Q: What does ωB97M-V/C-PCM//B3LYP-D4 give for the cleavage of the Ge–O bond by aqueous OH⁻ in the Ge(OH)3-OGeH3 cluster model of GeO2 (associative pathway, 3 additional explicit waters, etchant concentration 1 mol/L) (remark: this method missed its lab check; the change with temperature is unreliable)?
A: The log10 of the Eyring rate per bond in s⁻¹ (80 °C, 1 mol/L of etchant) is 7.5.

Task: estimate the rev-vdW-DF2 on r²SCAN+rVV10 geometries result for one Ne atom in organosilicate glass (SiCOH) with two methyl groups to three Si (modelled as Si27C18O45H54) (at one cell's lowest site, centred 2.25 Å from the nearest atom of the undisturbed glass, closest contact Ne to H 2.54 Å) (remark: not checked against measurements; the glass is a bond-switching model).
Answer: solution energy (from the free gas, negative if bound) -0.09 eV

Q: What does PBE0-D3(BJ)//ωB97X-D3(BJ) give for the gas-phase dissociative electron attachment e⁻ + Mo(cod)(CO) → Mo(CO)⁻ + cod (cod: 1,5-cyclooctadiene) (remark: not checked against measurements; a ground state's spin is unsure)?
A: The thermochemical threshold energy at 0 K is 2.05 eV.

Q: What does r²SCAN with semicore states give for an O atom (bonded to 2 In and 2 Zn at 1.94 to 2.14 Å) in amorphous In-Zn-O with In:Zn = 1:1 (pristine, quenched model 1) (remark: such values missed their lab check; a learned potential made the glass)?
A: The quadrupole coupling C_Q of ¹⁷O is 2.79 MHz.

Task: estimate the hybrid DFT (HSE06) result for B on Ge's site next to a vacancy of Si in zinc-blende SiGe [F-43m] (an ordered alloy, charge -1, spin 1, about C3v symmetry, nucleus: Si with 4 Ge at 2.40 to 2.41 Å, 6.2 Å from the atom with the most spin, mean of 6 alike) (remark: the ground state is unsure; the isotropic part lacks core polarization).
Answer: principal ²⁹Si hyperfine value (smallest in size) -4.01 MHz, principal ²⁹Si hyperfine value (middle in size) -4.15 MHz and principal ²⁹Si hyperfine value (largest in size) -7.50 MHz

Q: What does r²SCAN+rVV10 give for the reaction Mo(MeCp)(CO)2(NO) → O* + C8H7MoNO2* (Mo(MeCp)(CO)2(NO) = dicarbonyl(methylcyclopentadienyl)(nitrosyl)molybdenum) at a full inhibitor layer of bis(dimethylamino)dimethylsilane (bound by SiMe2(NMe2)2 → SiC4H12N* + C2H6N*; 1.1 per nm²), less one molecule per cell, on clean TiN (100) facet (1.78 nm² of surface per supercell) (remark: an unconfirmed saddle; its electronic state is in doubt)?
A: The Bader charge of the reacting N atom at the transition state is -0.82 e and the Bader charge of the reacting O atom at the transition state is -0.81 e.

Task: estimate the rev-vdW-DF2 result for the dissociation of adsorbed SiF2CH3 into adsorbed CH3 and SiF2 on the Si-terminated Mo3Si(110) surface.
Answer: C-Si distance in the transition state (breaking bond) 2.17 Å, magnitude of the transition state's imaginary frequency (rigid slab) 173 cm-1, net Bader charge on the adsorbate in the transition state -0.43 e and zero-point correction to the forward barrier -0.03 eV

Q: What does LAK + Landauer transport give for the Σ29 (520)[001] symmetric tilt grain boundary in bcc Ta (remark: the same calculation in r2SCAN missed its lab check)?
A: The specific resistance is 0.839 fΩ m², the mean electron reflection probability is 58.4 % and the Landauer conductance per area is 0.6957 ×10¹⁵ S/m².

Q: What does LC-ωPBE give for a Si dangling bond (backed by two Si and one O) near the interface of Al2O3 on Si(001) (0.6 Å into the Si from interface 1, the upper (001) face of Si against Al2O3, total charge 0, reaction: Si• + HF → Si-F + H) (remark: one path at one site in one model; the released atom ends up bonded, not free; not checked against measurements)?
A: The reaction energy (final less initial state) is -0.25 eV.

Q: What does r²SCAN on r²SCAN+rVV10 geometries give for a C atom (in C4H10Ga; bonded to 3 H and C; C-C 1.53 Å) of reacted GaEt3 (split into C4H10Ga (on Al and O) and C2H5 (on Al)) on bare α-Al2O3(0001) (coverage 0.73 per nm²) (remark: other products may be lower)?
A: The Bader charge of C (ground state) is -0.12 e, the Bader charge of C (with the core hole, counting its charge) is -1.18 e and the adsorbate's gain of Bader electrons with the core hole (which overstates the charge transfer) is 0.15.

Task: estimate the PBEsol ΔSCF on r²SCAN+rVV10 geometries result for a surface N atom (bonded to 3 H and Al; donating an H bond to Cl, donating an H bond to N; 0.1 Å above the adsorbate-free surface's top heavy atom) beside reacted HCl (split into Cl (with no bond to the surface) and H (on N)) on AlN(10-10), with one NH2 on each top Al and one H on each top N (coverage 1.08 per nm²) (remark: its lab check passed, but had no case like this; other products may be lower).
Answer: core-level N 1s binding energy (from the vacuum level of the adsorbate-free surface, calibrated to one measured line) 403.87 eV and core-level N 1s binding-energy shift (relative to the substrate's own line) 2.93 eV

Q: What does HSE06 (relaxed in HSE06) + transition-state theory with r²SCAN prefactors give for an O vacancy in amorphous In-Ga-Zn oxide (In:Ga:Zn = 1:1:4) (156-atom sample no. 4) (remark: a learned potential made the glass; not checked against measurements; the highest saddle's energy is only estimated)?
A: The activation energy of the defect's diffusivity (charge +2, 100 to 400 °C) is 1.51 eV and the log10 of the diffusivity's Arrhenius prefactor in cm²/s (charge +2, 100 to 400 °C) is -0.7.